{"formula": "lanthanum indium sulfide LaIn3S6", "sg": "P21/m", "xc": "HSE06", "enthalpy of formation [eV per atom]": -1.1}
{"formula": "Ga2MgGeN4", "sg": "Pmn21", "xc": "r2SCAN+rVV10", "enthalpy of formation [eV per atom]": -0.7}
{"formula": "strontium vanadium oxide SrV2O5", "sg": "Pmmn", "xc": "r2SCAN+U", "enthalpy of formation [eV per atom]": -2.8}
{"formula": "KNbTe2", "sg": "P21/m", "xc": "r2SCAN+rVV10", "enthalpy of formation [eV per atom]": -0.8}